{"compound": "BH3(ads) → BH2(ads) + H(ads) on Ir(111) at a F precoverage of 7.8 nm⁻²", "system": "surface cell area 1.03 nm²", "method": "r²SCAN+rVV10//rev-vdW-DF2", "remark": "the same calculation in rev-vdW-DF2 missed its lab check on clean surfaces' barriers; no saddle was found on the path", "barrier along the proposed path, relative to the adsorbed reactant [eV]": 0.31, "peak energy of the proposed pathway relative to the adsorbed products at infinite separation [eV]": 0.13}
{"compound": "BaCeO3 crystallized as a defect pyrochlore", "system": "stress-free, space group Fd-3m", "method": "r²SCAN+rVV10", "remark": "not checked against measurements; the defect-pyrochlore cell's phonons weren't tested", "shortest unit-cell edge [Å]": 11.373, "intermediate lattice parameter [Å]": 11.373, "longest lattice parameter [Å]": 11.373, "V/Z [Å3]": 91.94, "Δr_max from ideal atomic positions [Å]": 0.29}
{"compound": "interstitial Ge in amorphous TiN", "system": "starting positions at the largest voids, after relaxation, mean over sites", "method": "r²SCAN", "remark": "this method missed its lab check; a learned potential made the glass; other atoms move most in some hops; the glass settled further at some sites; single hops understate the barrier to diffusion", "migration barrier of the lowest-energy single hop, relative to its starting site [eV]": 1.12, "insertion energy at the transition state of the easiest hop, with respect to bulk Ge [eV]": 2.32}
{"compound": "beta-Ga2O3", "space_group": "No. 12", "system": "C substitutional on O (C_O), 3-fold O site with 2 tetrahedral Ga neighbors, q = +4, C relaxes off-site into a C_i–V_O-like configuration", "method": "GGA-PBEsol", "remark": "rough, as an atom is too loosely held to be harmonic", "on-site force constant of C along the softest direction [eV/Å²]": 10.3, "on-site IFC of C (intermediate axis) [eV/Å²]": 39.3, "maximum principal value of the onsite force-constant tensor Φ_ii of the carbon atom [eV/Å²]": 61.9}
{"compound": "the gas-phase reaction Ti(C5Me5)(OMe)3 + H2 → Ti(C5Me5)H(OMe)2 + MeOH", "method": "CCSD(T)//PBE0-D3(BJ)", "remark": "not checked against measurements", "H_TS − ΣH(separated reactants) at 298 K, one step [kJ/mol]": 130.8}
{"compound": "(2×1)-reconstructed Si(100) with each dimer atom capped by a single H compared with amorphous SiO2 bearing 4.1 OH/nm²", "system": "initial uptake of HfCl4 after the inhibitor acetic acid (100 Pa; a full layer wherever it stays), at 10 Pa precursor", "method": "transition-state theory on ωB97M-V//r²SCAN+rVV10 (no better than guessing on published processes)", "remark": "r2SCAN+rVV10 missed its lab check on sticking probabilities; first steps on ideal surfaces, not a film's selectivity; one patch of a glass that a learned potential made; the limits are for a further step that takes 1 s or no time; the slab has a lower form; this approach missed its lab check on selectivity; uptake on SiO2 may be too low", "lower bound on log10 of the ratio of the uptake rate on H-terminated Si to that on SiO2 at 150 °C": -20.3, "lower bound on log10 of the ratio of the uptake rate on H-terminated Si to that on SiO2 at 250 °C": -17.3, "upper bound of log₁₀ of the uptake rate on hydrogen-terminated silicon relative to SiO2 at 150 °C": -11.7, "upper bound of log₁₀ of the uptake rate on hydrogen-terminated silicon relative to SiO2 at 250 °C": -9.4}
{"compound": "gaseous ZnH", "system": "name: zinc monohydride", "method": "ωB97X-D3(BJ)", "zero point energy (ZPE) [eV]": 0.099, "harmonic wavenumber (ω_e) [cm^-1]": 1596}
{"compound": "α-quartz SiO2", "system": "Ag substitutional on Si (Ag_Si), charge -2, spin 1/2, about C2 symmetry, nucleus: Ag with 4 O at 1.98 to 2.19 Å, part of the defect and with the most spin", "method": "r²SCAN on HSE06 geometries", "remark": "transition-metal guests' couplings missed their lab check; the orbital term is left out, and may be large", "isotropic hyperfine coupling constant of ¹⁰⁷Ag [MHz]": -42.9, "anisotropic ¹⁰⁷Ag hyperfine constant b (A_∥ = a + 2b) [MHz]": -34.1}
{"compound": "the gas-phase dissociative electron attachment e⁻ + PEt → P⁻ + C2H5", "method": "ωB97M-V//ωB97X-D3(BJ)", "remark": "not checked against measurements", "reaction threshold energy from thermochemistry at 0 K [eV]": 1.86}
{"compound": "monoclinic HfO2(-111) ALD starting surface with 2.3 terminal hydroxyls and 2.3 bridging hydroxyls (OH) per nm²", "system": "reaction O-H* + SiH3(NSi2H6) → O-SiH3* + disilazane (first ligand exchange), 1.31 nm² surface cell", "method": "transition-state theory on r²SCAN+rVV10", "remark": "this method missed its lab check on barriers; a more strongly bound state lies off this path; other bonds change too; the products lie above the transition state", "log10 of the rate constant in s⁻¹ from the adsorbed state at 100 °C": 9.3, "log10 of the rate constant in s⁻¹ from the adsorbed state at 200 °C": 9.9, "log10 of the rate constant in s⁻¹ from the adsorbed state at 300 °C": 10.2, "log10 of the rate constant in s⁻¹ from the adsorbed state at 400 °C": 10.5}
{"compound": "SnO2 (P42/mnm) with Si on 3.12% of the Sn sites (8.6×10²⁰ cm⁻³)", "system": "periodic array of neutral dopants, at the undoped r2SCAN lattice, no spin-orbit coupling", "method": "HSE06 on r²SCAN geometries", "remark": "not checked against measurements", "doping-induced valence band edge shift (aligned at the host cores) [eV]": 0.128, "Bloch character retained by the valence band edge [%]": 80, "atom-projected weight of Si at the valence band edge E_V [%]": 0.0, "ΔE_C on doping (host-core aligned) [eV]": -0.036, "Bloch spectral weight of the CB edge [%]": 100, "projection of the CBM state onto Si [%]": 1.0}
{"compound": "Cu(hfac)(vtms) adsorbed on Al-terminated θ-CuAl2(001) precovered with 15.9 Al per nm²", "system": "1.83 nm² cell, hfac: hexafluoroacetylacetonate, vtms: vinyltrimethylsilane, SiC5H12", "method": "rev-vdW-DF2", "remark": "this method missed its lab check on clean surfaces; the surface itself rearranges; a bond is so stretched that an adsorbate may be little more than its pieces; an adsorbed state may be short-lived; it may split as it lands", "adsorption energy E_ads (negative = bound) [eV]": -2.91, "coverage-induced change in adsorption energy from the clean surface (positive if weaker) [eV]": 0.45}
{"compound": "amorphous mixed oxide of indium, gallium and zinc in the atomic proportions 10:1:1", "system": "O atom (bonded to 3 In and 1 Zn at 2.11 to 2.26 Å), defect-free, melt-quenched sample 3", "method": "LAK on r²SCAN geometries", "remark": "such values missed their lab check; a learned potential made the glass; the sign means little, as η is near 1", "C_Q(¹⁷O) [MHz]": -2.52}
{"compound": "the aqueous cleavage of the Sn-O bond of Sn(OH)2F-OSn(OH)3 (a cluster model of SnO2) by HF", "system": "3 further explicit waters, etchant at 1 mol/L, a path on which the metal first binds the new group", "method": "r²SCAN-D4/SMD//B3LYP-D4", "remark": "this method missed its lab check; rough, as its top isn't a saddle; the metal has fewer neighbors than in many solids, so may react far more easily than its film; the metal may hold too few waters; ωB97M-V's barriers on metals are below measured ones; forms with a further bridge, which can be much lower, were left out", "Gibbs free energy barrier at 25 °C (largest rise from the reactants or any preceding minimum) [kJ/mol]": 55.9, "log10 of the Eyring rate constant per bond (s⁻¹) at 25 °C and 1 M etchant": 3.0}
{"compound": "fluorinated silica glass (SiOF) at 7 at.% F (simulated as Si36F8O68)", "system": "one H2 molecule, most stable site in a single supercell, center 2.97 Å from the nearest unperturbed host atom, shortest guest–host distance d(H–F) = 2.82 Å, static", "method": "r²SCAN+rVV10", "remark": "the glass is a bond-switching model", "net Bader charge on the molecule [e]": 0.00, "bond length r of the molecule [Å]": 0.746, "greatest distance moved by any atom of the glass [Å]": 0.03, "E_strain (glass) [eV]": 0.00}
{"compound": "aqueous conversion of [Cd(C2H7NO)(H2O)4]²⁺ (octahedral, singlet, ligand bound by 1 alcohol OH and 1 amine N, protonated at coordinated alcohol O) to [Cd(C2H7NO)(H2O)3]²⁺ (trigonal bipyramidal, singlet, ligand bound by 1 alcohol OH and 1 amine N, protonated at coordinated alcohol O)", "system": "balanced by liquid water; ligand, in any protonation state: ethanolamine", "method": "ωB97M-V/SMD//B3LYP-D4 with no outer waters", "remark": "not checked against measurements", "ΔG° at 25 °C [kJ/mol]": 10.8}
{"compound": "orthorhombic Si2N2O", "space_group": "No. 36", "system": "Ru hopping between interstitial positions, path: the lowest for long-range travel along one line, charge +1", "method": "r²SCAN", "remark": "a rival form or path lies close; not checked against measurements", "ΔV_m (> 0 if the migration barrier rises under compression) [Å3]": 6.4}
{"compound": "conversion of the ring species cyclo[CH2CH2CH2CH2CH]* to cyclo[CH2CH2CH2CHCH]* with release of H* onto Al/Rh-terminated RhAl(110)", "method": "rev-vdW-DF2", "remark": "not checked against measurements", "reaction energy with each species adsorbed separately [eV]": -0.65}
{"compound": "Co(CO)3(NO) on the Ru(0001) surface covered by one monolayer of H occupying fcc threefold hollows", "system": "coverage 0.99 per nm², reacted: CoC3HNO4 (with H from the surface, on H and Ru)", "method": "vdW-DF2", "remark": "not checked against measurements; other products may be lower", "reactive adsorption energy relative to the gas-phase molecule (negative = exothermic) [eV]": -0.08}
{"compound": "a shorted capacitor of polar (Pca21) Hf0.5Zr0.5O2 (001) between Mo(110) electrodes", "system": "8 cation planes thick, ordered alloy, bcc Mo strained to fit the film, abrupt single-domain model, polarization counted from cubic fluorite, with 1/2 O added and 1/2 H added for each outermost cation at its top interface, polarized toward the top interface", "method": "RPBE on r²SCAN+rVV10 geometries", "remark": "not checked against measurements", "E_⊥ in the film (normal to the film plane, negative if opposing P) [MV/cm]": -0.5}
{"compound": "F adatom on a freestanding GaSe monolayer", "method": "HSE", "remark": "the same atoms are lower as another defect; not checked against measurements", "binding energy of the free neutral atom to the sheet (positive if bound) [eV]": 2.20}
{"compound": "underdense amorphous InGaZnO4 of density 5.24 g/cm³", "system": "O atom (neighbours Ga at 1.80 Å (which has 4 O), Zn at 1.91 Å (2 O), In at 2.12 Å (5 O); 3.22 Å from the defect) at an O vacancy (charge 0; the missing O was bonded to 2 In, 1 Ga and 1 Zn; nearest metals Ga at 1.6 Å, Zn at 1.7 Å, In at 2.5 Å, In at 3.2 Å and Ga at 3.8 Å)", "method": "HSE06 ΔSCF on r²SCAN geometries", "remark": "not checked against measurements; a learned potential made the glass", "O 1s binding energy relative to the average for oxygen in the defect-free film [eV]": -0.81}
{"compound": "amorphous MgAl2O4", "system": "reaction Mg-O + H2O → Mg-OH + H-O of one molecule with one Mg-O bond, at one 2.05 Å bond picked as typical, with the attacked Mg bonded to 5 O, and the leaving O to 3 Al and 1 Mg at angles of 96°, 111° and 114° to the bond, with the molecule beside it, before it reacts", "method": "r²SCAN+rVV10", "remark": "a learned potential made the glass; other bonds change too", "distance between the attacked Mg and the leaving O [Å]": 2.18, "distance between the attacked Mg and the O of the molecule [Å]": 2.75, "distance between the attacking molecule's oxygen and the transferring hydrogen [Å]": 1.08, "O···H distance (leaving atom to transferred atom) [Å]": 1.34}
{"compound": "I⁻ formation from gaseous SiClI2 by electron-induced ion-pair dissociation, leaving SiClI⁺", "method": "B2GP-PLYP-D3(BJ)//ωB97X-D3(BJ)", "remark": "not checked against measurements", "reaction threshold energy from thermochemistry at 0 K [eV]": 7.62}
{"compound": "the gas-phase dissociative electron attachment e⁻ + Ga(C5Me5)Me2 → GaMe2⁻ + C5Me5", "method": "PBE0-D3(BJ)//ωB97X-D3(BJ)", "remark": "not checked against measurements", "reaction threshold energy from thermochemistry at 0 K [eV]": 1.71}
{"compound": "β-Si3N4(0001) with 6.0 × 10¹⁴ NH2/cm² and 6.0 × 10¹⁴ NH/cm²", "system": "etch step (*N)2(*NH)SiF + H2O(g) → (*N)2SiF(OH)···*NH2 (H2O adding across the Si-N back bond (to *NH); biaxially strained by -4%), 1.38 nm² surface cell", "method": "RPBE//r²SCAN+rVV10", "remark": "r2SCAN+rVV10 missed its lab check on barriers", "E_a (from the adsorbed state) [eV]": 2.37, "energy of the transition state with respect to the infinitely separated reactants [eV]": 2.22, "E_a (reverse) [eV]": 0.82}
{"compound": "additional O atom in a-Ta75Si25", "system": "averaged over cells, tunneling neglected", "method": "PBEsol + harmonic transition-state theory on rescaled r²SCAN geometries and vibrations", "remark": "not checked against measurements; the glass itself settled at a site, which makes this unsure; for H in metallic glasses such barriers are mostly above the measured ones; a learned potential made the glass; may be off by several orders of magnitude", "log10 of the diffusion coefficient in m²/s at 25 °C": -39.7, "log10 of the diffusion coefficient in m²/s at 100 °C": -33.1, "log10 of the diffusion coefficient in m²/s at 400 °C": -21.3}
{"compound": "aqueous-phase Si–O bond scission in the SiO2 cluster model Si(OH)3-OSiH3 by HF in the presence of acetic acid", "system": "associative reaction path, 1 M etchant as a preformed complex, 3 added explicit waters", "method": "r²SCAN-D4/SMD//B3LYP-D4", "remark": "this method missed its lab check", "complexation free energy at 25 °C (reactant complex minus separated reactants) [kJ/mol]": 7.7, "first transition-state free energy referenced to the reactants at infinite separation (silicon–fluorine bond formation, 25 °C) [kJ/mol]": 36.7, "Gibbs free energy of the first intermediate (adduct) relative to the separated reactants at 25 °C [kJ/mol]": 28.4, "TS3 Gibbs energy vs. free reactants (2 H transfers, 25 °C) [kJ/mol]": 33.7, "free energy of adduct intermediate IM3 with respect to the isolated reactants at 25 °C [kJ/mol]": 35.6, "Gibbs energy ΔG of the post-reactive complex relative to the reactants at infinite separation (25 °C) [kJ/mol]": 1.9}
{"compound": "trivalent silicon defect bonded to three Si atoms near the interface of Hf0.5Zr0.5O2/SiO2 on Si(001)", "system": "0.6 Å into the silicon from its upper (001) interface with SiO2 (interface 1)", "method": "HSE", "remark": "one site in one model; one charge is only metastable; this method failed its lab check", "E_t − E_v (+1/0), Si [eV]": -0.01, "E_C − E_t (+1/0, Si) [eV]": 1.13, "Fermi level above the amorphous SiO2 VBM at which charge states +1 and 0 have equal formation energy [eV]": 3.96, "E_C − E_t (+1/0, a-SiO2) [eV]": 3.51, "Fermi level above the amorphous Hf0.5Zr0.5O2 VBM at which charge states +1 and 0 have equal formation energy [eV]": 3.10, "E_C − E_t (+1/0, a-Hf0.5Zr0.5O2) [eV]": 2.21}
{"compound": "reaction Rh(cyclo[CH2CHCHCHCHCH])(EtCp)* → Rh(EtCp)* + cyclo[CH2CHCHCHCHCH]* on Rh(111)", "method": "harmonic transition-state theory on optB88-vdW//rev-vdW-DF2", "remark": "the same calculation in rev-vdW-DF2 missed its lab check on barriers; an earlier saddle may be higher", "log10(k_f/s⁻¹) at 200 °C": 6.5, "log10(k_f/s⁻¹) at 300 °C": 7.6, "log10(k_f/s⁻¹) at 400 °C": 8.4, "log10 of the backward rate constant in site⁻¹ s⁻¹ at 300 °C and unit coverages": 2.7}
{"compound": "Si(CH3)2(OH)–OSiH3 + F⁻(aq) (Si–O cleavage, low-k OSG cluster model)", "system": "3 additional explicit water molecules, 1 M etchant, associative mechanism", "method": "LC-ωPBE-D3(BJ)/SMD//B3LYP-D4", "remark": "this method missed its lab check", "Gibbs free energy barrier at 25 °C (largest rise from the reactants or any preceding minimum) [kJ/mol]": 88.5, "log10 of the Eyring rate constant per bond (s⁻¹) at 25 °C and 1 M etchant": -2.7}
{"compound": "bare (100) face of TiN", "system": "reaction PhSH → SPh* + H* (by S-H scission, with the H going to the surface's N; PhSH = benzenethiol), 1.16 nm² supercell", "method": "optB88-vdW//r²SCAN+rVV10", "remark": "r2SCAN+rVV10 missed its lab check on barriers", "activation barrier relative to the adsorbed state [eV]": 0.21, "energy of the transition state with respect to the separated reactants [eV]": -0.97}